Q: What does HSE06 on r²SCAN geometries give for P on Si's site at the C core of the basal 90° Shockley partial in SiC [P63mc] (4H polytype, Burgers vector 1/3⟨1-100⟩, line along ⟨11-20⟩, glide plane (0001), core structure: glide set, with the single-period reconstruction, one defect per 12.3 Å of line) (remark: the same calculation in r2SCAN missed its lab check in Si; the clean core has a lower form, which was corrected for)?
A: The binding energy to the dislocation (positive if they attract, charge +1) is 0.32 eV.

Task: estimate the PBEsol with a finer k-mesh on r²SCAN+rVV10 geometries result for a short-circuited TiN(111)/HfO2(001)/TiN(111) capacitor with a polar Pca2_1 film and Ti-terminated electrodes (8 cation planes thick, rock-salt TiN strained to fit the film, abrupt single-domain model, polarization counted from cubic fluorite, with 1/2 O removed and 1/2 F added for each outermost cation at its top interface, polarized away from the top interface) (remark: not checked against measurements; includes any change in the interface's reconstruction).
Answer: energy change from the stoichiometric interface (relative to O2 and F2 at 0 K, uncorrected) 0.93 eV per O replaced

Q: What does r²SCAN+rVV10//rev-vdW-DF2 give for the elementary step (CH3)2NNH2* → N(CH3)2* + NH2* over Mo(110) at an (EtCp) precoverage of 2.3 per nm² (lateral cell area: 1.75 nm²) (remark: the same calculation in rev-vdW-DF2 missed its lab check on clean surfaces' barriers; the clean surface's cell may differ in width)?
A: The energy of the transition state less that on the clean surface, both relative to the gas is 0.98 eV.

Q: What does HSE06 on r²SCAN geometries give for an O atom (bonded to 1 In, 1 Ga and 1 Zn; 2.89 Å from the defect) at an O vacancy (charge 0; the missing O was bonded to 2 Ga and 1 Zn; nearest metals Zn at 1.3 Å, Ga at 1.5 Å, Ga at 2.9 Å, Ga at 3.2 Å and Ga at 3.3 Å) in amorphous 1:4:1 indium-gallium-zinc oxide (remark: such values missed their lab check; a learned potential made the glass)?
A: The quadrupole coupling C_Q of ¹⁷O is 5.18 MHz.